## dissociative electron attachment to gas-phase VCl3(SH) forming SH⁻ and VCl3
PBE0-D3(BJ)//ωB97X-D3(BJ) results
remark: not checked against measurements
thermochemical onset at 0 K: 0.05 eV

## surface decomposition of Al(C2H5)* to Al* + C2H5* on the mixed Al/Co termination of CoAl(110)
rev-vdW-DF2 results
remark: this method missed its lab check
forward activation barrier from the adsorbed reactant: 1.26 eV

## [MgF(OH)(H2O)4](aq) (distorted Oh, singlet) → [MgF(OH)(H2O)3](aq) (TBP, singlet), balanced by liquid water
LC-ωPBE-D3(BJ)/SMD//B3LYP-D4 with no outer waters results
remark: not checked against measurements
standard Gibbs energy difference (products − reactants) at 25 °C: -10.0 kJ/mol

## gaseous TiCpF⁻, quartet, anion of: (cyclopentadienyl)fluorotitanium
ωB97X-D3(BJ) results
remark: a ground state's spin is unsure
center-to-ligand Ti-C separation: 2.377 Å
d(Ti–F): 1.898 Å
∠(Cp_cent–Ti–F): 179 degrees